* Mn7SrO8 (10-10) surface (P3m1): r²SCAN+U surface energy 0.79 J m⁻²
* GaNaH4 (112) surface (I41/a): DFT (r2SCAN) surface energy 0.15 J m⁻²
* TcZr (111) surface (Pm-3m): DFT (r2SCAN) surface energy 2.51 J m⁻²
* MgC2 (P42/mnm), (001) surface: r²SCAN+rVV10 surface energy 0.53 J m⁻²
* InSr2O3I (001) surface (P4/nmm): r²SCAN+rVV10 surface energy 0.13 J m⁻²
* CoH (111) surface (Fm-3m): DFT (r2SCAN) surface energy 1.66 J m⁻²
* NiTaB (30-31) surface (P-62m), non-spin-polarized: DFT (r2SCAN) surface energy 3.31 J m⁻²
* ordered Hg0.25Zn0.75S (100) surface (Pmn21): DFT (r2SCAN) surface energy 0.41 J m⁻²
* AlGaNi (111) surface (F-43m), non-spin-polarized: DFT (r2SCAN) surface energy 1.40 J m⁻²
* VNi2Ge (11-20) surface (P63/mmc): DFT (r2SCAN) surface energy 1.93 J m⁻²
* CdRb2OF2 (114) surface (Immm): DFT (r2SCAN) surface energy 0.30 J m⁻²
* SnGa2Te (11-26) surface (R3m): r²SCAN+rVV10 surface energy 0.54 J m⁻²
* Al5Ni3Be4O16 (110) surface (C2/m): DFT (r2SCAN) surface energy 1.75 J m⁻²
* antifluorite Rb2Te (111) surface (Fm-3m): r²SCAN+rVV10 surface energy 0.18 J m⁻²
* CuLiTe (311) surface (F-43m): r²SCAN+rVV10 surface energy 0.46 J m⁻²
* keutschite (Cu2AgAsS4), (102)-oriented surface: r²SCAN+rVV10 surface energy 0.52 J m⁻²
* VCr2P3 (P63/mcm), (10-10) surface: DFT (r2SCAN) surface energy 1.68 J m⁻²
* TlCd5O(OH)6F5 (Pm), (11-2) surface: r²SCAN+rVV10 surface energy 0.71 J m⁻²
* CaPb2SnTe4 (P4/mmm), (100) surface: r²SCAN+rVV10 surface energy 0.38 J m⁻²
* Cr2Se2IBr (101) surface (Pm): r²SCAN+rVV10 (remark: may be polar) surface energy 0.53 J m⁻²
* InF3 (02-21) surface (R-3c): DFT (r2SCAN) surface energy 0.78 J m⁻²
* SnPb2CaPo2Te2 (120) surface (Pmmm): r²SCAN+rVV10 surface energy 0.44 J m⁻²
* tetragonal ZrO2 (001) surface: DFT (r2SCAN) surface energy 1.39 J m⁻² [measured: ZrO2 (tetragonal, P42/nmc): mean surface energy 0.9 J/m² (nanostructure, surface enthalpy, nanocrystalline samples, area from XRD crystallite size, oxide melt solution calorimetry)]
* WFe2CoP2 (Pmn21), (001) surface: DFT (r2SCAN) surface energy 2.22 J m⁻²
* BaO2Cl (100) surface (P-4m2): DFT (r2SCAN) (remark: perhaps lowered by a distortion) surface energy 0.23 J m⁻²
* Hf2CdO5 (10-1) surface (Cc): DFT (r2SCAN) (remark: may be polar) surface energy 1.34 J m⁻²
* Na2RbP (111) surface (Fm-3m): DFT (r2SCAN) surface energy 0.27 J m⁻²
* Sn4Ba3Ge2 (13-1) surface (C2/m): DFT (r2SCAN) surface energy 0.48 J m⁻²
* InCa (321) surface (Pm-3m): DFT (r2SCAN) (remark: perhaps lowered by a distortion) surface energy 0.73 J m⁻²
* Nb5Mn2O4 (114) surface (I4/mmm), non-spin-polarized: DFT (r2SCAN) surface energy 2.29 J m⁻²
* Th4Cr3N8 (001) surface (I4/mmm): DFT (PBEsol) surface energy 1.72 J m⁻²
* Cs10Rb2TiPb5Sn3S4 (P1), (001) surface: r²SCAN+rVV10 (remark: may be polar) surface energy 0.24 J m⁻²